PET-OMAD-S (machine-learned potential) predicts that a neutral Si-on-Ge antisite (site 4 of 4) in Ge4Si (P-1) (30-atom cell, Ge-rich) has a defect formation enthalpy ΔH$_f$ of -0.01 eV.